DFT results

Si(nPr)(OMe)3 adsorbed on Ru(0001), with a full layer of H in fcc hollows, coverage 0.63 per nm², intact by vdW-DF2 (remark: not checked against measurements) → adsorption energy, negative when adsorption is favourable -0.65 eV
InMe3 adsorbed on α-cristobalite SiO2(101) with 2.4 OSiMe3 and 2.4 OH per nm², molecular adsorption, coverage 0.61 nm⁻² by r²SCAN+rVV10 (remark: not checked against measurements; distant slab atoms move, so it may depend on the cell's size; one of several forms of this termination) → adsorption energy, negative when adsorption is favourable -0.72 eV
NH2 adsorbed on amorphous HfO2 with 6.7 F per nm², molecular adsorption, coverage 0.84 nm⁻² by HSE06-D3//r²SCAN+rVV10 (remark: not checked against measurements; one small patch, and a learned potential made the glass; the surface is metastable, as it has a lower form; a bond of the surface opens) → adsorption energy, negative when adsorption is favourable -1.31 eV
SiH2Cl2 adsorption complex on OH-covered amorphous Al2O3, with 7.2 OH groups/nm², molecular adsorption, coverage 0.90 nm⁻² by RPA@PBEsol//r²SCAN+rVV10 (remark: not checked against measurements; one small patch, and a learned potential made the glass; the surface is metastable, as it has a lower form; a bond of the surface opens) → adsorption energy, negative when adsorption is favourable -0.77 eV
SiMe4 adsorbed on bare β-Ga2O3(010), coverage 0.73 per nm², intact by r²SCAN+rVV10 (remark: not checked against measurements; the surface is metastable, as it has a lower form) → adsorption energy, negative when adsorption is favourable -0.90 eV
Mo(CO)6 adsorbed on bare Si(100), with buckled dimers (p(2×2)), coverage 0.85 per nm², intact by RPA+rSE@PBEsol//r²SCAN+rVV10 (remark: not checked against measurements; at best metastable, as a reacted form is lower in r2SCAN+rVV10) → adsorption energy, negative when adsorption is favourable -0.81 eV
thiophene adsorbed on bare Cu(111), molecular adsorption, coverage 1.14 nm⁻² by vdW-DF2 (remark: the same calculation in r2SCAN+rVV10 missed its lab check) → adsorption energy, negative when adsorption is favourable -0.44 eV
H2/Mo(111) by r²SCAN+rVV10//rev-vdW-DF2 (remark: the same calculation in rev-vdW-DF2 missed its lab check) → surface binding energy of the adsorbate, E_b (negative if bound) -0.30 eV
NF3 adsorption complex on hydroxylated wz-ZnO(10-10) (3.0 terminal OH/nm², 3.0 bridging OH/nm², 3.0 H2O/nm²), molecular adsorption, coverage 0.75 nm⁻² by r²SCAN+rVV10 (remark: not checked against measurements; at best metastable, as a reacted form is lower in r2SCAN+rVV10) → adsorption energy, negative when adsorption is favourable -0.30 eV
CO adsorbed on TiN(100) exposing both N and Ti atoms by r²SCAN+rVV10//rev-vdW-DF2 (remark: the same calculation in rev-vdW-DF2 missed its lab check) → surface binding energy of the adsorbate, E_b (negative if bound) -0.94 eV, E_form (ref. CH4(g), H2O(g), H2(g)) 2.13 eV
TaCl5 adsorption complex on clean W(110), molecular adsorption, coverage 0.88 nm⁻² by rev-vdW-DF2 (remark: the same calculation in r2SCAN+rVV10 missed its lab check; partly dissociated, with a bond stretched by over 18%; at best metastable, as a reacted form is lower in r2SCAN+rVV10) → adsorption energy, negative when adsorption is favourable -3.92 eV
C2H6/Ir(211) by optB88-vdW//rev-vdW-DF2 (remark: the same calculation in rev-vdW-DF2 missed its lab check) → surface binding energy of the adsorbate, E_b (negative if bound) -0.39 eV, formation energy ΔE_f with respect to gaseous CH4 and H2 0.32 eV